Task: estimate the r2SCAN result for the Sr-Ni-Ga compound SrNi3Ga2 in Cmmm, orthorhombic (spin-orbit: if heavy).
Answer: r2SCAN logarithmically averaged phonon energy ħω_log, with the spin-orbit coupling correction if any 14.1 meV, clean-limit London penetration depth (r2SCAN, with any spin-orbit correction) 49 nm, ξ_0 (clean limit, r2SCAN + any SOC correction) 688 nm and product λ⟨ω²⟩ of EPC constant and mean square phonon frequency in r2SCAN, with any SOC correction 116 meV²

Task: estimate the HSE06+D3 result for SrUO8Se2 in P-1, triclinic.
Answer: calculated minimum direct energy gap 3.88 eV, crystal density 5.34 g/cm3 and formation energy ΔE_cp relative to the most competing phases -9 meV per atom

Q: What does Boltzmann equation in r2SCAN+rVV10 give for Hg3ZnS4 (mercury zinc sulfide) in P-43m, cubic?
A: The off-diagonal share of the phonon thermal conductivity at 300 K (r2SCAN including dispersion interactions) is 28.53 %, the κ_ph anisotropy ratio (max/min, 300 K, r2SCAN-BTE) is 1.00, the r2SCAN BTE phonon thermal conductivity κ_ph in the direction of poorest heat conduction at 300 K is 0.56 W/mK, the mean relative phonon linewidth at 300 K (dispersion-corrected r2SCAN) is 6.9 % and the κ_l,avg (300 K, phonon BTE, r2SCAN) is 0.56 W/mK.

Q: What does r2SCAN with the gap of HSE06, with independent particles give for La3Si6N11 in P4bm, tetragonal?
A: The highest principal refractive index n_max (633 nm) is 2.25.

Q: What does r2SCAN0 give for HfMoO4 (hafnium molybdenum oxide) in Cmmm, orthorhombic?
A: The atomic volume is 11.9 A^3/atom.

Task: estimate the r2SCAN result for PdAs3 in Im-3.
Answer: B_0 97 GPa

Q: What does r2SCAN give for AgCdCr4Se8 (silver cadmium chromium selenide) in F-43m, cubic?
A: The maximum magnetic moment on an individual atom is 2.93 Bohr magnetons, the magnetic polarization J is 0.42 T, the spin polarization ratio at the Fermi energy (absolute value) is 58 % and the energy advantage of parallel spin alignment over the best alternative arrangement is 25 meV per magnetic atom.

Task: estimate the r2SCANh result for Zn5SeS4 in I-4.
Answer: formation enthalpy -1.00 eV atom⁻¹

Task: estimate the r2SCAN result for MnNiP (manganese nickel phosphide) in Pnma, orthorhombic.
Answer: average interband ε_2 from 800 to 2500 nm 26.7, volume-normalized absorption cross-section of a small spherical particle in water, averaged over λ = 700–1350 nm 5.7 μm² per μm³ and volume-normalized absorption cross-section of a small spherical particle in water, averaged over λ = 400–700 nm 15.0 μm² per μm³

Q: What does r2SCAN+D4 give for SiTeS in P2_1/c, monoclinic?
A: The crystal density is 3.52 g/cm3 and the formation energy ΔE_cp relative to the most competing phases is 26 meV per atom.

Q: What does r2SCAN+rVV10 give for the (301) surface of Ta2MnB2 in P4/mbm?
A: The electron work function is 4.32 eV.

Task: estimate the r2SCAN+rVV10, for the best-conducting or the mean polarisation result for Ho4GaSe3 in Pm-3m (remark: above a zero of ε1 at 0.71 eV that is too damped to count).
Answer: lowest plasmon energy (best-conducting or mean polarization) 15.80 eV